Calculated properties

compound & symmetry & system & theory & result & expt. \\
\hline
Mn₆SiB₂ & P6̄ & - & r2SCAN meta-GGA & density 6.72 g/cm³; energy above competing phases 86 meV/atom; cohesive energy 4.30 eV/atom; states at Fermi level 0.45 per eV per atom & - \\
Y₄O₅ & I4cm & - & r2SCAN meta-GGA & density 4.80 g/cm³; energy above competing phases 35 meV/atom; cohesive energy 6.96 eV/atom & - \\
HgMoSe₂ & P6̄m2 & - & r²SCAN+rVV10 & density 8.49 g/cm³; cohesive energy 3.58 eV/atom & - \\
CuTiSbS4 & Pnma & - & r²SCAN+rVV10 & density 4.29 g/cm³; energy above competing phases 19 meV/atom; cohesive energy 4.28 eV/atom & - \\
MnSc2S4 & Fd-3m & - & r2SCAN meta-GGA & density 3.04 g/cm³; energy above competing phases -14 meV/atom; cohesive energy 5.20 eV/atom & density = 3.03 g/cm³ (spinel, X-ray density, X-ray diffraction) \\
Li₆TiSi & P4̄m2 & - & r2SCAN meta-GGA & density 1.26 g/cm³; energy above competing phases 41 meV/atom; cohesive energy 2.53 eV/atom; states at Fermi level 0.45 per eV per atom & - \\
ZnTi2GeS6 & Pnma & - & r²SCAN+rVV10 & density 3.58 g/cm³; energy above competing phases 36 meV/atom; cohesive energy 4.53 eV/atom; states at Fermi level 0.06 per eV per atom & - \\
Co₂Hf₂NbN₅ & P2₁/m & - & r2SCAN meta-GGA & density 9.94 g/cm³; energy above competing phases 115 meV/atom; cohesive energy 6.30 eV/atom & - \\
Co2NbN2 & C2/m & - & r²SCAN+rVV10 & density 7.66 g/cm³; energy above competing phases 327 meV/atom; cohesive energy 5.55 eV/atom; states at Fermi level 0.32 per eV per atom & - \\
Cr2WN3 & P63/mmc & - & r2SCAN meta-GGA & density 9.71 g/cm³; energy above competing phases 43 meV/atom; cohesive energy 5.58 eV/atom; states at Fermi level 0.34 per eV per atom & - \\
InCrO3 & Pnma & - & r2SCAN meta-GGA & density 6.81 g/cm³; energy above competing phases 44 meV/atom; cohesive energy 4.98 eV/atom & - \\
V₂Cr₃Si & P3̄m1 & - & r2SCAN meta-GGA & density 6.24 g/cm³; energy above competing phases 63 meV/atom; cohesive energy 4.31 eV/atom; states at Fermi level 0.48 per eV per atom & - \\
Li₅NiN₂ & P6/mmm & - & r2SCAN meta-GGA & density 2.33 g/cm³; energy above competing phases 27 meV/atom; cohesive energy 3.17 eV/atom; states at Fermi level 0.29 per eV per atom & - \\
GaHf3N5 & C2/m & - & r2SCAN meta-GGA & density 10.01 g/cm³; energy above competing phases 83 meV/atom; cohesive energy 6.62 eV/atom & - \\
Ta₂MoFe₆ & R3̄m & - & DFT (PBEsol) & density 11.98 g/cm³; energy above competing phases 7 meV/atom; states at Fermi level 1.24 per eV per atom & - \\
Ir3O5 & Pmma & - & r2SCAN meta-GGA & density 12.20 g/cm³; energy above competing phases 80 meV/atom; cohesive energy 5.26 eV/atom; states at Fermi level 0.55 per eV per atom & - \\
MgGeP₂ & Pna2₁ & - & r2SCAN meta-GGA & density 2.98 g/cm³; energy above competing phases 6 meV/atom; cohesive energy 3.49 eV/atom & MgGeP2 (sphalerite, F-43m): density = 2.92 g/cm³ (298 K, X-ray) \\
PdTe₄ & C2/m & - & r²SCAN+rVV10 & density 7.66 g/cm³; energy above competing phases 47 meV/atom; cohesive energy 3.05 eV/atom; states at Fermi level 0.54 per eV per atom & - \\
Ba₅Mn₃Ru₂O₁₅ & R3̄m & - & r²SCAN+U & density 6.39 g/cm³ & - \\
AgHf₂BO₆ & P1̄ & - & r2SCAN meta-GGA & density 7.53 g/cm³; energy above competing phases 74 meV/atom; cohesive energy 6.76 eV/atom & - \\
MgPtTe₂ & C2/m & spin polarization neglected & r2SCAN meta-GGA & density 7.68 g/cm³; cohesive energy 3.58 eV/atom; states at Fermi level 0.097 per eV per atom & - \\
SiSe & P1̄ & - & r²SCAN+rVV10 & density 3.75 g/cm³; energy above competing phases 29 meV/atom; cohesive energy 4.11 eV/atom & - \\
CrSn₃P₄ & P4/mmm & - & r²SCAN+rVV10 & density 5.58 g/cm³; energy above competing phases 149 meV/atom; cohesive energy 3.60 eV/atom; states at Fermi level 0.29 per eV per atom & - \\
MnTiTe2 & P21/c & - & r²SCAN+rVV10 & density 5.76 g/cm³; cohesive energy 3.98 eV/atom & - \\
PdSc₂O₄ & P2₁/c & - & r2SCAN meta-GGA & density 5.36 g/cm³; energy above competing phases 79 meV/atom; cohesive energy 6.20 eV/atom & - \\
CuNiF₈ & C2/c & - & r2SCAN meta-GGA & density 4.07 g/cm³; energy above competing phases 76 meV/atom; cohesive energy 2.94 eV/atom & - \\
Ni₃Pd₅Ag & I4mm & - & r2SCAN meta-GGA & density 10.82 g/cm³; energy above competing phases 25 meV/atom; cohesive energy 4.15 eV/atom; states at Fermi level 0.73 per eV per atom & - \\
CdNiO₂ & R3̄m & - & r2SCAN meta-GGA & density 7.71 g/cm³; energy above competing phases 75 meV/atom; cohesive energy 3.99 eV/atom & - \\
CdSnAs₂ & R3̄m & - & r²SCAN+rVV10 & density 7.04 g/cm³; energy above competing phases 133 meV/atom; cohesive energy 2.78 eV/atom; states at Fermi level 0.54 per eV per atom & CdSnAs2 (chalcopyrite, I-42d): density = 5.72 g/cm³ \\
Zn₅CN₂ & P1 & - & r²SCAN+rVV10 & density 5.58 g/cm³; energy above competing phases 36 meV/atom; cohesive energy 3.26 eV/atom; states at Fermi level 0.10 per eV per atom & - \\
SrNiC & Cm & - & r2SCAN meta-GGA & density 5.02 g/cm³; energy above competing phases 111 meV/atom; cohesive energy 4.73 eV/atom; states at Fermi level 0.26 per eV per atom & - \\
ordered CuTe₀.₂S₀.₈ & R3m & - & r²SCAN+rVV10 & density 5.30 g/cm³; energy above competing phases 21 meV/atom; cohesive energy 3.78 eV/atom; states at Fermi level 0.51 per eV per atom & - \\